Task: estimate the r2SCAN+U (on a learned potential's structures, which DFT didn't relax again where its forces were small, with any size correction from that potential's own relaxations) result for orthorhombic bismuth iron oxide (remark: here with no correction for the supercell's size).
Answer: lowest energy barrier for long-range migration of interstitial Cu 0.77 eV

Q: What does r2SCAN (on a learned potential's structures, which DFT didn't relax again where its forces were small, with any size correction from that potential's own relaxations) give for Ce3HfO8 (#15) (ion: Cu, by: interstitial, directions: 1)?
A: The lowest energy barrier for long-range migration of interstitial Cu is 0.92 eV.

Q: What does r2SCAN+U+rVV10 (on a learned potential's structures, which DFT didn't relax again where its forces were small, with any size correction from that potential's own relaxations) give for O8V3Zn2 (#212) (ion: Cu, by: interstitial, directions: 1)?
A: The lowest energy barrier for long-range migration of interstitial Cu is 2.28 eV.

Q: What does r2SCAN (on a learned potential's structures, which DFT didn't relax again where its forces were small, with any size correction from that potential's own relaxations) give for Al2Nb6O11 (#164) (ion: Cu, by: interstitial, directions: 1)?
A: The lowest energy barrier for long-range migration of interstitial Cu is 3.14 eV.